First-principles data

MgTeO4 (P2/c, no. 13); r²SCAN; compression modulus: 141 GPa
V2CuF12 (P-1, no. 2); r2SCAN+rVV10; hole effective mass at 6° from the a axis: 13 mₑ
MoTlH2Br8 (P-1, no. 2); HSE; largest absolute integrated magnetization in any Mo atomic sphere: 1.34 Bohr magnetons; largest absolute integrated magnetization in any Tl atomic sphere: 0.19 Bohr magnetons; largest absolute integrated magnetization in any Br atomic sphere: 0.10 Bohr magnetons
SnPtSc4O (Cmcm, no. 63); r²SCAN; electric field gradient (EFG) Vzz at tin nuclei: -4.08 ×10²¹ V/m²; η of the EFG at Sn: 0.16; electric field gradient (EFG) Vzz at oxygen nuclei: 1.86 ×10²¹ V/m²; η of the EFG at O: 0.24; absolute value of eQV_zz/h at the oxygen nucleus: 1.15 MHz; highest nuclear quadrupole resonance frequency of oxygen: 0.342 MHz
CdAl4P4Se (R3m); r²SCAN; band-gap shift per unit pressure: -30.3 meV/GPa; computed V(dE_g/dV): 2.47 eV; B: 81.6 GPa
Ni2Ti2Sb (P4/mbm, no. 127); r²SCAN; unscreened Drude ħω_p: 2.95 eV; minimum unscreened ħω_p over polarizations: 2.13 eV; first (lowest) plasmon energy: 16.49 eV; solar absorptance of an opaque sample: 39 %; T_lum (film thickness 10 nm): 16 %; hyperbolic window width: 0.00 eV
VAlCa2O5 (Cm, no. 8); r2SCAN+U shifted to the HSE06 gap; computed absorption onset energy minus bandgap: 0.14 eV; energy at which direct absorption first reaches 10 per micrometre: 2.78 eV; α_direct at λ = 589 nm: 0.00 per μm; ideal PCE at 0.5 μm absorber thickness (direct transitions only): 6.9 %
NpTlSbO6 (Imma, no. 74); r2SCAN+U; volume per atom: 17 Å^3/atom